DFT results

When the reaction Al(CH3CH(CH2)CH3)2(Me-amd)* → Al(CH3CH(CH2)CH3)(Me-amd)* + CH3CH(CH2)CH3* on Al-terminated Ni2Al3(10-11) (Me-amd: N,N'-dimethylacetamidinate) is calculated with RPBE//rev-vdW-DF2 (remark: this method puts whole depositions too far uphill), the energy change of the surface reaction, each species adsorbed on its own is -1.02 eV.